lutetium monoxide (LuO) (space group Fm-3m) | r2SCAN | net magnetic moment μ: 0.00 μB per atom
ZrSnSe3 (space group Pnma) | r2SCAN | net magnetic moment μ: 0.00 μB per atom